{"compound": "clean ruthenium (0001) surface", "system": "reaction [C6H5FN]* + Ru(tmm)(CO)3 → [C6H5FN]Ru(tmm)(CO)2* + CO (Ru(tmm)(CO)3 = tricarbonyl(trimethylenemethane)ruthenium) at a full inhibitor layer of FC6H4NH2 (bound by FC6H4NH2 → C6H5NF* + ½ H2; 2.5 per nm²), less one molecule per cell,, supercell area of 1.57 nm²", "method": "r2SCAN+rVV10", "remark": "not checked against measurements", "reaction energy (from the separated reactants to the adsorbed products) [eV]": -1.15, "reaction energy (from the separated reactants to the separated products) [eV]": 0.71}
{"compound": "hydroxylated monoclinic ZrO2(-111), with 4.5 bridging OH per nm², carrying the product of O-H* + Ru(EtCp)(dmpd) → O-Ru(EtCp)* + Hdmpd", "system": "H2 adsorbed, 1.33 nm² surface unit cell, gas-phase pressure of 10 Pa", "method": "transition-state theory on optB88-vdW//r2SCAN+rVV10", "remark": "not checked against measurements; includes a rearrangement of the surface", "log10 of the equilibrium fractional coverage by the intact molecule, ignoring reactions (250 °C)": -9.4}
{"compound": "non-crystalline Si3N4 with 4.3 surface NH2 and 4.3 surface NH per square nanometer", "system": "reaction C11H19O2* + H2O → Hthd + OH* at a full inhibitor layer of 2,2,6,6-tetramethyl-3,5-heptanedione (enol) (bound by Hthd + NH2* → C11H19O2* + NH3; 1.7 per nm²), supercell area of 1.16 nm²", "method": "r2SCAN+rVV10", "remark": "this method missed its lab check on layers' densities and losses; crowded by its periodic images; its edge-sharing tetrahedra may be unusually reactive; one patch of a glass that a learned potential made; the slab has a lower form", "activation barrier (from the adsorbed state) [eV]": 0.93}
{"compound": "clean copper (111) surface", "system": "tricarbonyl(trimethylenemethane)ruthenium adsorbed on a full inhibitor layer of 1,3-diisopropylimidazol-2-ylidene (bound by IiPr → IiPr*; 1.3 per nm²), less one molecule per cell,, 1.48 nm² surface unit cell, gas-phase pressure of 10 Pa", "method": "transition-state theory on rev-vdW-DF2//r2SCAN+rVV10", "remark": "not checked against measurements; with estimated vibrations", "log10 of the equilibrium fractional coverage by the intact molecule, ignoring reactions (250 °C)": -9.0}